BaIn$_{2}$Te$_{4}$ (space group Cccm); DD-r²SCANH with spin-orbit coupling; bandgap difference (lowest direct − fundamental, DD-r2SCANH) 0.31 eV
Sr$_{3}$MgGeN$_{4}$ (space group Pnna); Boltzmann equation in r²SCAN; fraction of the phonon thermal conductivity carried by interband tunneling at 300 K (r2SCAN BTE) 9.70 %; max-to-min anisotropy ratio of the phonon thermal conductivity at 300 K from r²SCAN BTE calculations 1.29; lattice thermal conductivity along the least conductive direction at 300 K (BTE, r2SCAN) 3.16 W/m·K; r2SCAN Boltzmann-equation mean phonon linewidth relative to frequency at 300 K 1.89 %; directionally averaged lattice contribution to the thermal conductivity at 300 K (DFT, r2SCAN) 3.7 W/m·K
Ba$_{6}$Rh$_{2}$Ag (space group P-31m); DFT-r2SCAN (remark: the magnetic order is undecided); net magnetic moment μ 0.05 μB/atom
monoclinic N$_{2}$O$_{4}$, (11-1) facet; r²SCAN+rVV10; E$_{surf}$ 0.14 J m⁻²
topaz-type Al$_{2}$GeO$_{4}$F$_{2}$; DFT-HSE06; theoretical E$_{g}$^dir 6.48 eV; theoretical E$_{gap}$ with SO coupling 6.48 eV; calculated density 4.14 g/cm^3; decomposition energy ΔE$_{d}$ (compound minus competing phases) -53 meV per atom
β-Al$_{2}$TiO$_{5}$ (space group Cmcm); DFT-HSE06 (remark: without LO-TO splitting); highest optical phonon frequency at Γ 907 cm^-1
AgCu2NbSe4 (space group P-42m); DFT-HSE06; net magnetic moment μ 0.00 μB/atom
Fe$_{3}$Co$_{4}$Ge (space group R-3m), (01-18) facet; DFT-r2SCAN; E$_{vac}$ − E$_{F}$ 4.81 eV